Simulation summary

Crystal & Symmetry & System & Functional & Remark & EA [eV] \\
\hline
In$_{4}$Te$_{3}$S & - & 2D slab & r2SCAN & doubtful & 4.3 \\
(010)-oriented Mn$_{3}$NaO$_{6}$ surface & C2/m & film 8.4 angstroms in thickness & SOGGA & - & 4.4 \\
(110)-oriented HgPb$_{2}$O$_{2}$Cl$_{2}$ surface & C2/m & film 11.0 angstroms in thickness & SCAN+rVV10 & - & 3.7 \\
(100)-oriented VAgK$_{2}$Se$_{4}$ surface & Fddd & film 4.4 angstroms in thickness & HISS & - & 3.7 \\
(100)-oriented Sn$_{2}$BeMgAs$_{4}$ surface & I$\bar{4}$ & film 14.4 angstroms in thickness & r2SCAN+D3(BJ) & - & 3.7 \\
(11$\bar{2}$0)-oriented FeNaCs$_{2}$H$_{6}$ surface & P$\bar{3}$m1 & film 6.2 angstroms in thickness & HSE06 & doubtful & 1.1 \\
(010)-oriented Y$_{4}$N$_{2}$Te$_{3}$ surface & C2/m & film 6.1 angstroms in thickness & AM05 & - & 3.2 \\
Ga$_{3}$InTe$_{2}$Se$_{2}$ & Cm & 2D slab, thickness of 2 layers & MS0 & doubtful & 4.7 \\